Computed values

PBEsol run on hexagonal Ba2Zn2SiAl (P-6m2) finished: density of states within about 0.2 eV of the Fermi level = 0.596 states/eV per atom, shear modulus (Hill average) = 21.48 GPa, Young's modulus (Hill average) = 55.02 GPa, elastic constant C11 = 74.27 GPa, elastic constant C12 = 36.14 GPa, elastic constant C13 = 22.47 GPa
optPBE-vdW run on Rh3NiGa2 (Cmmm) finished: density of states within about 0.2 eV of the Fermi level = 0.883 states/eV per atom, spin polarisation near the Fermi level = -30.93 %, largest spin moment on one atom = 0.555 μB
PBEsol run on tetragonal FeMn2Si (P4/mmm), fixed Mn2FeZn cell finished: density of states within about 0.2 eV of the Fermi level = 1.060 states/eV per atom, mean Fermi velocity = 2.485 10⁵ m/s, spin polarisation near the Fermi level = -15.64 %, largest spin moment on one atom = 2.131 μB
LDA run on monoclinic Mo2VNb5 (C2) finished: density of states within about 0.2 eV of the Fermi level = 1.045 states/eV per atom
LDA run on cubic GaRh2Mn (Fm-3m), +1.5% [001] uniaxial strain finished: density of states within about 0.2 eV of the Fermi level = 0.598 states/eV per atom, mean Fermi velocity = 2.105 10⁵ m/s, spin polarisation near the Fermi level = 88.49 %, largest spin moment on one atom = 3.214 μB, energy relative to the unstrained cell = 1.731 meV/atom, uniaxial stress, positive in tension = 2.758 GPa
MS-PBEl run on monoclinic VTaTi2C2 (Cm) finished: density of states within about 0.2 eV of the Fermi level = 0.729 states/eV per atom
MS-B86bl run on orthorhombic PbHf3 (Cmcm) finished: density of states within about 0.2 eV of the Fermi level = 0.771 states/eV per atom
HSE12s run on FeB-type hafnium monosilicide (Pnma), (100) plane strained biaxially by +1.5% finished: density of states within about 0.2 eV of the Fermi level = 0.184 states/eV per atom, energy relative to the unstrained cell = 7.071 meV/atom, mean in-plane stress, positive in tension = 4.322 GPa
HSE06 run on orthorhombic Al2GaIrSc3Ge2 (Amm2) finished: density of states within about 0.2 eV of the Fermi level = 0.208 states/eV per atom
r2SCAN+SOC run on hexagonal VHfCS (P-6m2) finished: density of states within about 0.2 eV of the Fermi level = 0.436 states/eV per atom
MS1 run on tetragonal Al3Cu2Ru (P4/mmm) finished: density of states within about 0.2 eV of the Fermi level = 0.185 states/eV per atom
PBEsol+SOC run on tetragonal Ni2RhSc (P4/mmm), fixed ScRhPt2 cell finished: density of states within about 0.2 eV of the Fermi level = 1.222 states/eV per atom, largest spin moment on one atom = 0.423 μB, largest orbital moment on one atom, in size = 0.041 μB
N12 run on Nb2Al (Fmmm) finished: density of states within about 0.2 eV of the Fermi level = 0.791 states/eV per atom, mean Fermi velocity = 4.482 10⁵ m/s, Drude plasma energy (mean over directions) = 5.854 eV, resistivity times mean free path, ρλ (mean over directions) = 8.448 10⁻¹⁶ Ω m²
PBEsol run on CaMg2PdPt (Cmcm) (remark: doubtful) finished: density of states within about 0.2 eV of the Fermi level = 0.318 states/eV per atom
mBEEF run on tetragonal Rh3YP (I4mm) finished: density of states within about 0.2 eV of the Fermi level = 0.518 states/eV per atom
LDA run on GaMo2C MAX phase, under biaxial strain of +2% in the (0001) plane, other dimensions fixed finished: density of states within about 0.2 eV of the Fermi level = 0.581 states/eV per atom, energy relative to the unstrained cell = 13.43 meV/atom, mean in-plane stress, positive in tension = 8.180 GPa
r²SCAN run on GaAl3N2Sb2 (P-4m2) finished: density of states within about 0.2 eV of the Fermi level = 0.200 states/eV per atom
r²SCAN run on L12 Pt3Ag (Pm-3m), -0.8% uniaxial strain along [001] (remark: doubtful) finished: density of states within about 0.2 eV of the Fermi level = 0.881 states/eV per atom
vdW-DF-C09 run on tetragonal Zn5CuY (P4/mmm) finished: density of states within about 0.2 eV of the Fermi level = 0.489 states/eV per atom
OFR2 run on rhombohedral Zr2SbS (R3m), fixed Ti2SbS cell finished: density of states within about 0.2 eV of the Fermi level = 0.475 states/eV per atom, mean Fermi velocity = 5.901 10⁵ m/s
revTPSS run on cubic RhSi2 (Fm-3m) finished: density of states within about 0.2 eV of the Fermi level = 0.324 states/eV per atom, mean Fermi velocity = 8.411 10⁵ m/s
r²SCAN run on orthorhombic Ag3Cu2 (Immm) finished: density of states within about 0.2 eV of the Fermi level = 0.253 states/eV per atom
r²SCAN run on Sc3Ir2Ag (P4/mmm) (remark: doubtful) finished: density of states within about 0.2 eV of the Fermi level = 0.383 states/eV per atom
HISS run on trigonal ditantalum silicide (Ta2Si) (P-3m1), (10-10) plane strained biaxially by -2% finished: density of states within about 0.2 eV of the Fermi level = 0.224 states/eV per atom, mean Fermi velocity = 5.657 10⁵ m/s, energy relative to the unstrained cell = 5.655 meV/atom, mean in-plane stress, positive in tension = -3.212 GPa
HSE06 run on tetragonal MgNiGe (P4/nmm), fixed NiAlGe cell finished: density of states within about 0.2 eV of the Fermi level = 0.367 states/eV per atom
HSE06 run on orthorhombic Au5Pt (Cmmm), (100) plane strained biaxially by -1.2% finished: density of states within about 0.2 eV of the Fermi level = 0.250 states/eV per atom, energy relative to the unstrained cell = 0.882 meV/atom, mean in-plane stress, positive in tension = -0.986 GPa
HISS run on tetragonal Zn2Mg2La (I4/mmm) finished: density of states within about 0.2 eV of the Fermi level = 0.605 states/eV per atom
SCAN+rVV10 run on Zr4InSiC2 (P-6m2) finished: density of states within about 0.2 eV of the Fermi level = 0.338 states/eV per atom
r²SCAN run on rock-salt zirconium(IV) carbide, (110) plane strained biaxially by -1.5% finished: density of states within about 0.2 eV of the Fermi level = 0.132 states/eV per atom, energy relative to the unstrained cell = 9.649 meV/atom, mean in-plane stress, positive in tension = -8.096 GPa
LDA run on rhombohedral TaBaP2 (R-3m) finished: density of states within about 0.2 eV of the Fermi level = 0.557 states/eV per atom, mean Fermi velocity = 4.304 10⁵ m/s
PBEsol run on AgAuSn8 (C222), +2% biaxial strain in the (100) plane, other dimensions held (remark: doubtful) finished: density of states within about 0.2 eV of the Fermi level = 0.474 states/eV per atom, energy relative to the unstrained cell = 7.895 meV/atom
WC run on tetragonal Zr2N (P42/mnm) finished: density of states within about 0.2 eV of the Fermi level = 0.510 states/eV per atom